HfZrI₄Cl₂ [C2], +2% biaxial strain in the (001) plane; DFT-LDA; energy relative to the unstrained structure 1.410 meV/atom; average in-plane stress (tensile positive) 0.433 GPa